the magnesium hafnium titanium oxide MgHfTiO₅ in Cmc2₁ ((001) plane strained biaxially by +1.6%) was studied in DFT (PBEsol) (remark: doubtful), where its CBM effective mass equals 2.74 m_0.
the Co-V-Al compound CoVAl in I4mm was studied in DFT (PBEsol), where its elastic stiffness coefficient c13 equals 157.4 GPa, its elastic stiffness coefficient c33 equals 230.1 GPa, its elastic stiffness coefficient c44 equals 148.5 GPa, its ν (Hill average) equals 0.280, its longitudinal wave velocity of the polycrystalline aggregate equals 7.102 km s⁻¹ and its polycrystalline shear wave velocity equals 3.924 km s⁻¹.
Within DFT (r2SCAN), MgNiC₂O₆ in R3̄ is found to have a ρ of 3.715 g/cm^3, a mean nearest-neighbor separation of 1.447 Å, a cell parameter a of 4.617 Å, a c of 14.74 Å and an avg. NN distance at the Ni site (6 neighbors) of 2.074 Å.
the barium titanium sulfide BaTiS₄ in C2/c ((100) plane strained biaxially by +2%) was studied in DFT (r2SCAN), where its longest S–neighbour distance in the first coordination sphere equals 2.230 Å and its relative change in the (100) interplanar spacing equals -1.443 %.
Within EAM (force field), the Fe-Pt-Pd compound FePt₄Pd₄ in I4/mmm is found to have a bulk modulus of 256 GPa.
Ti7As in I4/mmm was studied in DFT (r2SCAN), where its atomic volume equals 16.7 Å^3/atom.
the Pd-Pt-Sn compound Pd₂PtSn₄ in C2/m was studied in DFT (PBEsol), where its atomic volume equals 20.8 Å^3/atom.
rock-salt HgS in Fm3̄m was studied in HSE06+D3(BJ), where its enthalpy of formation equals -0.15 eV/atom. Measurements on HgS (α (cinnabar), P3121) find a formation enthalpy of -58.2 kJ/mol, or -0.302 eV/atom (298 K).